{"compound": "LiY7Cu16O32", "space_group": "P2", "method": "HSE06", "remark": "the magnetic order is undecided", "J_s [T]": 0.00, "min(E_non-FM) − E_FM [meV per magnetic atom]": -1}